Simulation summary

Within B3LYP-D4/C-PCM with 12 explicit outer waters, [NbOF5]²⁻(aq) (octahedral coordination, spin singlet) is found to have an average Nb–F bond length of 1.998 Å, a mean Nb–O(oxido) bond length of 1.756 Å, a total number of HBs donated to the outer solvating waters of 0.00 and a number of hydrogen bonds donated to the solute by outer-shell water molecules of 8.